A neutral Mo-on-Ta antisite (Mo_Ta) in TaNbMoRh [#216] (32-site supercell, all Δμ = 0 relative to the elemental phases) was studied in LAK (remark: doubtful: it includes the strain energy of another functional's geometry), where its defect formation energy equals 0.93 eV. A neutral Al-on-Mn antisite (Al_Mn) in MnAu2Al [#194] (32-site supercell, all Δμ = 0 relative to the elemental phases) was studied in DFT (PBEsol), where its defect formation energy equals -0.77 eV. Within DFT (PBEsol), Ca2AsI [#166] is found to have a calculated maximum bandgap in the neighbourhood of the Fermi energy of 1.367 eV and a calculated energy gap between occupied and unoccupied states of 1.367 eV. Within DFT (PBEsol), a (010)-cut slab of Ca2Pt2Cd (roughly 9 angstroms thick) is found to have a calculated bandgap of 0.00 eV. Ti2Pt2SeS3Te4 [#1] was studied in rev-vdW-DF2 (remark: doubtful: it relaxed to a cell whose proportions differ from the given one's by over 8%), where its enthalpy of formation equals -0.75 eV atom⁻¹. Substitutional N on the O site (N_O) (next to 2 Ge and 1 Ti) in TiGeO4 [#26] (sublattice concentration 1/16) was studied in vdW-DF2 (remark: doubtful: it includes the strain energy of another functional's geometry), where its substitutional energy equals 4.85 eV. The (001) face of Hf3N4 [#12] (16.2 Å thin film) was studied in DFT (PBEsol), where its E_vac − E_VBM equals 5.28 eV. Within HSE12s, the (11-20) face of Ni3Fe [#166] (4.9 Å thin film) is found to have a magnetic moment of 1.55 Bohr magnetons per atom. The (100) face of YSc2N3 [#59] (9.7 Å thin film) was studied in optB88-vdW (remark: doubtful: it includes the strain energy of another functional's geometry), where its surface energy equals 2.61 J m⁻². The (100) face of CuCN2 [#63] (4.5 Å thin film) was studied in MS0, where its electron work function equals 5.57 eV. Substitutional Fe on the Pt site (Fe_Pt) in PtNi3CuAl3 [#99] (sublattice concentration 1/4) was studied in rev-vdW-DF2 (remark: doubtful: it includes the strain energy of another functional's geometry), where its substitutional energy equals 1.44 eV. Within r²SCAN+SOC, Zn substituting for Al in Sc2AlN [P63/mmc] (1 in 8) is found to have a substitutional energy of 0.56 eV.